- C5H8F4N2O [C2/c], at 2 GPa: HSE06+D3(BJ) theoretical lowest direct band-gap energy E_dir 6.414 eV